Calculated properties

1. Ba-Sr-Zn compound BaSr₂Zn₄ (space group Immm): PBEsol bulk modulus K 29 GPa
2. vanadium tungsten silicide (V₂WSi₂) (space group P4/mbm), (100) facet, 12.9 Å thick: r2SCAN calculated VBM–CBM gap 0.00 eV
3. ZrGe₃S₂Se₆ (space group P1): HSE06+D3(BJ) calculated VBM–CBM gap 0.00 eV
4. palladium bismuth antimonide (Pd₃Bi₃Sb) (space group R3̄), point defect Pb(Bi), site fraction 1/12: SCAN+rVV10 (remark: doubtful: it includes the strain energy of another functional's geometry) ΔE_sub -0.12 eV
5. Cu₂CdSiSe₃Te (space group Cm): PBEsol conduction-band effective mass 0.05 m_e
6. Ca2MgS3 (space group P-3m1), (10-10) surface, 10.1 Å film: r2SCAN ionization energy 5.29 eV
7. Sb2CrS6 (space group C2/m), sheet, 1 layer: HSE06 (remark: doubtful: it includes the strain energy of another functional's geometry) E_f -0.36 eV/atom
8. Zr-Pd-Ni-Sn compound ZrPdNiSn (space group F4̄3m): PBEsol bulk modulus K 162 GPa
9. Cu-Al compound Cu₂Al₃ (space group P3̄m1), point defect In(Al) (6-fold site), site fraction 1/18: BEEF-vdW near-Fermi-level density of states (DOS, window half-width ≈ 0.4 eV) 0.292 states/eV per atom
10. La4Te2SeS (space group P2/m): r2SCAN Debye characteristic temperature from elastic data 242.2 K
11. Ni-Ag-Cu-Sn compound Ni₄AgCu₄Sn₃ (space group Cm), point defect Ga(Sn) (next to 2 Ag, 6 Cu and 4 Ni), site fraction 1/9: HSE06 ΔE_sub -0.39 eV
12. Ga₂AlN₂P (space group P3m1), point defect In(Ga) (next to 4 N), site fraction 1/8: LDA (remark: doubtful: it includes the strain energy of another functional's geometry) ΔE_sub 0.92 eV
13. magnesium vanadium oxide (MgVO₃) (space group Cmcm), point defect Ga(Mg), site fraction 1/6: mBEEF M_tot per cell 7 μ_B, largest single-site spin moment (m_max) 1.808 μ_B
14. Ca2ZnSn (space group P4/mmm), neutral Ca vacancy, 32-atom cell: r2SCAN average displacement of first-nearest-neighbor atoms away from the defect site -0.713 Å, largest host-atom relaxation distance 1.134 Å
15. Sn₂GeSi (space group Cm), point defect Va(Ge)× (next to 4 Sn), cell size N_atoms = 24: HISS near-Fermi-level density of states (DOS, window half-width ≈ 0.4 eV) 0.146 states/eV per atom
16. Mg-Ga-Al compound Mg₆GaAl (space group P4/mmm), point defect Va(Al)×, pure-element reservoirs, 64-atom supercell: PET-OMat-S (machine-learned potential) formation energy 0.51 eV